With r²SCAN, we obtain for Y6PtAs2Se3 (C2/m) a minimum Y–Pt interatomic distance of 2.81 Å, a minimum Y–As interatomic distance of 2.84 Å and a minimum Y–Se interatomic distance of 2.92 Å.

With r²SCAN, we obtain for Zr2PdGe2 (P4/mbm) a nearest-neighbour spacing d(Ge–Ge) of 2.48 Å, a minimum Pd–Ge interatomic distance of 2.59 Å and a minimum Zr–Ge interatomic distance of 2.73 Å.

With r²SCAN+U, we obtain for O6SbSnV (No. 102) a minimum Sb–O interatomic distance of 1.99 Å, a minimum V–O interatomic distance of 2.00 Å and a minimum Sn–O interatomic distance of 2.05 Å.

With r²SCAN+U, we obtain for KPuMo2O8 (potassium plutonium molybdenum oxide) (No. 164) a minimum Mo–O interatomic distance of 1.72 Å, a minimum Pu–O interatomic distance of 2.33 Å and a minimum K–O interatomic distance of 2.85 Å.

Calculations on CaMnBi2 intermetallic (No. 129) with r²SCAN+rVV10 yield a minimum Mn–Bi interatomic distance of 2.85 Å, a nearest-neighbour spacing d(Bi–Bi) of 3.16 Å and a minimum Ca–Bi interatomic distance of 3.39 Å.

With r²SCAN+U, we obtain for CoF8H2Na2 (No. 12) a minimum H–F interatomic distance of 0.96 Å, a minimum Co–F interatomic distance of 1.77 Å and a minimum Na–F interatomic distance of 2.33 Å.

With r²SCAN, we obtain for SrScCmO4 (No. 36) a minimum Sc–O interatomic distance of 2.03 Å, a dNN(Cm–O) of 2.24 Å and a minimum Sr–O interatomic distance of 2.35 Å.

Calculations on Y2MnCu3Ga4 intermetallic (No. 115) with r²SCAN yield a minimum Cu–Ga interatomic distance of 2.38 Å, a minimum Mn–Ga interatomic distance of 2.51 Å and a minimum Y–Cu interatomic distance of 3.10 Å.